Crystal & System & Method & Remark & Cu 2p3/2 core-electron binding energy (CEBE) from E$_{F}$ on a scale anchored to one measured line [eV] & Cu 2p3/2 binding energy shift relative to the substrate peak [eV] & Initial-state Cu 2p3/2 chemical shift referenced to the substrate signal [eV] & Final-state contribution to the Cu 2p3/2 core-level shift relative to the substrate peak [eV] \\
\hline
bare Cu(111) & surface Cu atom (bonded to 9 Cu, and to Sn of the adsorbate; 0.1 Å below the adsorbate-free surface's top heavy atom) beside reacted SnI4 (split into I2Sn (on Cu) and 2 × I (on Cu)), coverage 1.14 per nm² & r2SCAN ΔSCF on r2SCAN+rVV10 geometries & its lab check passed, but had no case like this; other products may be lower & 933.03 & 0.23 & 0.22 & 0.01 \\